amorphous 3:2:1 indium-gallium-zinc oxide, 14 O atoms (those within 4 Å of the defect) at an O vacancy (charge +2; the missing O was bonded to 2 In, 1 Ga and 1 Zn; nearest metals Ga at 2.0 Å, In at 2.1 Å, Zn at 2.2 Å, In at 2.2 Å and In at 3.4 Å); r2SCAN meta-GGA (remark: not checked against measurements; a learned potential made the glass; without the cell's charged background, about 0.2 eV higher per unit of positive charge); average initial-state O 1s core-level binding energy shift relative to the same atoms in the defect-free structure: 0.19 eV
interstitial hydrogen in amorphous indium tin zinc oxide (In:Sn:Zn = 4:1:1), charge +1 (hydroxyl), O–In bond lengths 2.10, 2.19 and 2.29 Å, H to next O 1.57 Å; r2SCAN meta-GGA (remark: a learned potential made the glass; this method's wavenumbers just missed their lab check); ω(O-H), harmonic stretch: 2756 cm⁻¹; R_O-H: 1.012 angstrom; net charge on H by Bader partitioning: 0.63 e
a-InGaZnO4 model prepared by cooling at 270 K/ps, O atom (bonded to 1 In and 2 Ga; 3.29 Å from the defect) at an O vacancy (charge +2; the missing O was bonded to 1 In, 1 Ga and 1 Zn; nearest metals Zn at 1.9 Å, In at 2.2 Å, Zn at 2.5 Å, Ga at 3.1 Å and Zn at 3.4 Å); r2SCAN meta-GGA (remark: not checked against measurements; a learned potential made the glass; includes a lasting rearrangement of the glass; without the cell's charged background, about 0.2 eV higher per unit of positive charge; with the core hole its sign may differ); initial-state O 1s core-level binding energy shift relative to the O average in the defect-free film: 0.36 eV; initial-state oxygen 1s core-electron binding energy minus that of the same atom without the defect: 0.37 eV
bimolecular gas-phase exchange NbH2F3 + AlH3 → NbH3F2 + AlH2F; transition-state theory with Eckart tunneling on ωB97M-V//ωB97X-D3(BJ) (remark: not checked against measurements; in ωB97M-V at 300 °C it's limited by collisions, so only an upper bound; overstated, as the saddle lies below the reactants); log₁₀[k∞(100 °C)/(cm³ molec⁻¹ s⁻¹)]: -9.4; log₁₀[k∞(200 °C)/(cm³ molec⁻¹ s⁻¹)]: -9.3; log₁₀[k∞(300 °C)/(cm³ molec⁻¹ s⁻¹)]: -9.3; log₁₀[k∞(400 °C)/(cm³ molec⁻¹ s⁻¹)]: -9.2